Simulation summary

crystal & symmetry & theory & R at λ = 450 nm [%] & R at λ = 550 nm [%] & R at λ = 633 nm [%] & R at λ = 650 nm [%] \\
\hline
Pd$_8$Ge & #139 & r²SCAN & 61 & 66 & 68 & 68 \\
CoZnGe & P4/nmm & r²SCAN & 49 & 41 & 42 & 44 \\